Simulation summary

## β-N$_4$Si$_3$ [P6$_3$/m], titanium-silicon pair (TiSi–SiN), charge +3, Cs symmetry, local vibrational mode: the highest of 4, mainly a stretch of N-Si
PBEsol at r2SCAN's lattice results
remark: may lie within the host's longitudinal optical band
vibrational frequency in the harmonic approximation: 1128 cm⁻¹

## gaseous S(O)H⁺, singlet, cation of: hydridooxosulfur
ωB97X-D3(BJ) results
harm. freq. (mode 1/3, ascending): 1119 cm⁻¹
harm. freq. (mode 2/3, ascending): 1340 cm⁻¹
harm. freq. (mode 3/3, ascending): 2460 cm⁻¹

## amorphous SiO$_2$ with 4.1 OH/nm², band of the torsion of OH bonded to Si (the lower in wavenumber of 2 such; 2 modes per cell) at the reacting site after the step O-SiHCl2* + H2O → O-SiHCl(OH)* + HCl (earlier: SiHCl3 binds at O-H and loses Cl as HCl), 1.5 nm² cell
PBEsol results
remark: such values missed their lab check in r2SCAN+rVV10; one small patch, and a learned potential made the glass; the product may have lower forms; less sure, as it couples to atoms that were held
intensity-weighted mean harmonic frequency: 672 cm⁻¹

## anatase TiO2 [I41/amd], interstitial H, charge +1, Cs symmetry, local vibrational mode: the 2nd highest of 2, a bend or wag of H across its bond to O
PBEsol at r2SCAN's lattice results
remark: may lie within the host's longitudinal optical band
vibrational frequency in the harmonic approximation: 866 cm⁻¹

## diamond cubic Si [Fd-3m], As on Si's site next to interstitial Cl, charge 0, Cs symmetry, local vibrational mode: the only one, mainly a stretch of Si-Cl
PBEsol at r2SCAN's lattice results
harmonic wavenumber for a supercell of 64 lattice sites with single-k-point sampling: 526 cm⁻¹

## monoclinic HfO2 [P21/c], Ba on Hf's site next to interstitial H, charge -3, C1 symmetry, local vibrational mode: the 3rd highest of 3
r2SCAN results
remark: may depend on the cell's size and k-points
vibrational frequency in the harmonic approximation: 972 cm⁻¹
harmonic vibrational frequency with ¹⁸O substituted for ¹⁶O at an O site 2.28 Å from the defect H atom: 968 cm⁻¹

## hydroxylated (0001) surface of α-Al$_2$O$_3$ at a bridging OH coverage of 15.3 nm⁻², band of the bend of OH bonded to two Al (the highest in wavenumber of 3 such; 5 modes per cell) at the reacting site before the step O-H* + MoCl5 → O-MoCl4* + HCl, 1.4 nm² cell
r2SCAN+rVV10 results
remark: such values missed their lab check in r2SCAN+rVV10
intensity-weighted mean harmonic frequency: 933 cm⁻¹
ω$_{harm}$ (D in place of H): 701 cm⁻¹

## wurtzite GaN [P63mc], Ge on Ga's site next to Li on Ga's site, charge -1, Cs symmetry, local vibrational mode: the 2nd highest of 8, mostly of atoms other than the defect's Li
PBEsol at r2SCAN's lattice results
remark: may lie within the host's longitudinal optical band
vibrational frequency in the harmonic approximation: 733 cm⁻¹